Simulation summary

When a Hf–S defect pair (HfAl–SN) in AlN (charge +1, spin 1/2, about Cs symmetry, nucleus: N with 4 Al at 1.96 to 1.98 Å and 1 Hf at 2.40 Å, 2.4 Å from the atom with the most spin) is calculated with DD-PBE0 on HSE06 geometries, the isotropic part of the nitrogen-14 hyperfine tensor is -1.18 MHz, the ¹⁴N anisotropic hyperfine constant b (A∥ = a + 2b) is 1.05 MHz, the e²Qq/h (¹⁴N) is 0.47 MHz and the spin density integrated over the atom's Voronoi cell is 0.030 electrons.
When a F–Sc defect pair (FO–ScHf) in ordered Hf0.5Zr0.5O2 (Pc) (polar orthorhombic phase, Hf and Zr in alternate (001) planes, charge -1, spin 1/2, on the O site with 2 Hf and 1 Zr at a mean 2.11 Å, about C1 symmetry, nucleus: Zr with 7 O at 2.02 to 2.30 Å, 3.52 Å from the atom with the most spin) is calculated with DD-PBE0 on HSE06 geometries, the spin density integrated over the atom's Voronoi cell is 0.006 electrons.
When the Ru interstitial (Ru(i)) in 2H-MoTe2 is calculated with HSE06 (remark: a lower state may be missing; a charge may not be stable; this method missed its lab check), the lower limit of the stable charge states is -2 e.
When an I substitutional on S (IS) in zincblende ZnS is calculated with DD-RSH-CAM, the d_min(I–Zn), q = +1 is 2.68 Å and the distance of the I atom from the lattice site, charge +1 is 0.01 Å.
When a capacitor stack at 0 V (film: wurtzite Zn0.67Mg0.33O (0001), both electrodes: B-terminated TiB2 (0001)) (8-cation-layer monodomain film, minority cations ordered in zigzag chains, sharp interfaces, AlB2-structure TiB2 electrodes strained to the film lattice) is calculated with r²SCAN+rVV10 (remark: not checked against measurements; the electrode is strained by up to 7.3%; an electrode reconstructed; carriers spilled into the film in r2SCAN+rVV10, so barriers and fields reflect a pinned band edge, not the interface), the ratio of the out-of-plane polarization in the middle of the film to that of the bulk is 107 %.
When HF adsorbed on Rh(111) precovered with 11.9 F per nm² (1.01 nm² cell) is calculated with RPBE//rev-vdW-DF2 (remark: the same calculation in rev-vdW-DF2 missed its lab check on clean surfaces; an adsorbed state may be short-lived), the E_ad (negative = bound) is -0.08 eV.
When the reaction Mo(CH3C(CH2)(CH3)N)((CH3)3CN)(N(CH3)2)2* → Mo((CH3)3CN)(N(CH3)2)2* + CH3C(CH2)(CH3)N* on Mo/Si-terminated tetragonal MoSi2(110) is calculated with harmonic transition-state theory on r²SCAN+rVV10//rev-vdW-DF2 (remark: the same calculation in rev-vdW-DF2 missed its lab check on barriers; the barrier may be too low, as DFT didn't follow the whole path), the decadic logarithm of the forward rate coefficient in s⁻¹ at 200 °C is 7.3, the decadic logarithm of the forward rate coefficient in s⁻¹ at 300 °C is 8.4, the decadic logarithm of the forward rate coefficient in s⁻¹ at 400 °C is 9.1 and the log10 k_b (s⁻¹ per site, unit coverages) at 300 °C is -4.8.
We ran HISS on interstitial C near the interface of nitrided SiO2 on the polar faces of 4H-SiC (0.6 Å into the amorphous SiO2 from interface 2, the C face, (000-1), of 4H-SiC against nitrided SiO2, bonded to 1 C + 3 Si at charge +2, bonded to 1 C + 2 Si at charge -4) (remark: one site in one model; shallow levels aren't counted; includes a wider rearrangement of the stack; the defect moves or rebonds away from this site; its depth differs with its charge) and found that its favoured charge state with the Fermi energy at the 4H-SiC VBM is 2 e and its stable charge state at the CBM of 4H-SiC is -1 e.
We ran r²SCAN-D4/SMD//B3LYP-D4 on the H3PO4-aided attack of water that breaks the Ge–Ge bond of the Ge cluster model Ge(GeH3)3-GeH3 in the aqueous phase (direct reaction in 1 M etchant without forming an adduct, 3 extra explicit solvent waters) (remark: this method missed its lab check; a structure keeps a stray imaginary mode) and found that its ΔG of the product complex vs. separated reactants (25 °C) is 62.2 kJ/mol.
We ran r²SCAN on HSE06 geometries on a Ge–N defect pair (Ge(Ga)–N(i)) in GaN (charge +1, spin 1/2, about C1 symmetry, nucleus: Ga with 4 N at 1.91 to 1.94 Å, 2.64 Å from the atom with the most spin) (remark: the isotropic part lacks core polarization; in a test radical the isotropic part was over 25% off the all-electron value) and found that its isotropic hf interaction constant a of ⁶⁹Ga is 86.3 MHz and its ⁶⁹Ga anisotropic hyperfine parameter b (A∥ = a + 2b) is 13.1 MHz.
When an As substitutional on Si paired with a vanadium substitutional on Si in 4H-SiC (P6_3mc) (4H polytype, charge 0, spin 1, on the hexagonal site of Si and the quasi-cubic site of Si, about Cs symmetry, nucleus: As with 4 C at 1.89 to 1.94 Å, part of the defect, 3.17 Å from the atom with the most spin) is calculated with HSE06, the ⁷⁵As nuclear quadrupole coupling constant is -30.2 MHz, the η_Q is 0.22, the spin density integrated over the atom's Voronoi cell is 0.013 electrons, the N_s↑ − N_s↓ in the atom's PAW sphere is 0.005 electrons and the l = 1 component of the spin population in the atom's PAW sphere is 0.006 electrons.
When a free-standing 0.65 nm thick (11-20) film of MoP (P-6m2) (4 atomic layers, with 5.6 H atoms/nm² adsorbed in an ordered layer on the top face, 300 K, current along [0001], by projection on atomic spheres) is calculated with r2SCAN (remark: magnetic here, unlike the bulk, perhaps spuriously; functionals differ widely on its moments), the fraction of the ballistic conductance carried by the adsorbed H atoms is 0.3 %, the fraction of the ballistic conductance carried by layer 1 from the top (Mo/P) is 26.7 %, the fraction of the ballistic conductance carried by layer 2 from the top (Mo/P) is 19.4 %, the fraction of the ballistic conductance carried by layer 3 from the top (Mo/P) is 22.0 % and the fraction of the ballistic conductance carried by layer 4 from the top (Mo/P) is 31.7 %.
We ran HSE06 on a Pd substitutional on Ti (PdTi) in rutile TiO2 (total spin moment of 1 μB in the -1 charge state and 2 μB in the -2 charge state) (remark: a lower electronic state was found; depends on the cell's size; the host also self-traps holes; from an extrapolated curve; such barriers missed their lab check, and real ones can be far lower) and found that its classical activation energy for hole capture at charge -2, from the CC diagram is 0.20 eV.
We ran B3LYP-D4/C-PCM with 12 explicit outer waters on [Hf(C2O4)3(H2O)2]²⁻(aq) (square antiprismatic, singlet, ligand bound by 6 carboxyl O; ligand, in any protonation state: oxalate) and found that its Hf–O(ligand carboxyl) bond distance (mean) is 2.202 Å, its Hf–water bond distance (avg.) is 2.250 Å, its number of H-bonds donated by the solute to the outer waters is 4 and its H-bond count with outer waters (solute as acceptor) is 10.
When a Si atom (bonded to 1 H at 1.49 Å and 3 Si at 2.35 to 2.38 Å; 4.2 Å from the defect's centre; 0.9 Å into the Si from the interface) at interstitial H (charge +1; 0.1 Å into the amorphous SiO2 from the interface) in a stack of SiO2/Si(110) stack is calculated with PBEsol ΔSCF on HSE06 geometries (remark: atoms' shifts narrowly missed their lab check; one small model of the interface; atoms move off their sites; the frozen core made Si's shifts 12% too large in test molecules), the Si 2p binding energy shift with respect to the same atom without the defect is 0.35 eV, the initial-state term of ΔE_B(Si 2p) relative to the same atom in the defect-free model is 0.38 eV and the Si 2p chemical shift due to final-state effects, relative to the same atom in the defect-free system is -0.03 eV.
When the band of the B-O stretch of O bonded to B and Si (one mode per cell) at the reacting site after the step O-SiMe3* + BCl3 → O-BCl2* + SiMe3Cl (earlier: SiMe3(NMe2) binds at O-H and loses NMe2 as HNMe2) on hydroxylated (101) face of α-cristobalite SiO2 with 4.9 OH nm⁻² present as single silanols (1.6 nm² surface cell) is calculated with PBEsol (remark: the product may have lower forms), the bond length averaged over the stretching bonds is 1.325 Å.